Simulation summary

Rh5Ga2Ge (space group Pbam) / r²SCAN / ΔE for Ga(s) release: 1.56 eV per atom
RhIrGa2 (space group No. 225) / r²SCAN / ΔE for Ga(s) release: 0.89 eV per atom
Rh5Ga2As (space group No. 55) / r²SCAN (remark: the crystal is unstable) / ΔE for Ga(s) release: 1.26 eV per atom